Simulation summary

C10H10MnN8O6 (P-1) | r2SCAN+rVV10 | Bader volume averaged over Mn sites 10.5 Å³ | Bader volume averaged over C sites 7.1 Å³ | Bader volume averaged over O sites 17.5 Å³ | Bader volume averaged over N sites 13.7 Å³ | Bader volume averaged over H sites 3.7 Å³
In2YLa (P4/mmm) | DFT-r2SCAN | Bader volume averaged over La sites 25.3 Å³ | Bader volume averaged over Y sites 19.8 Å³ | Bader volume averaged over In sites 35.2 Å³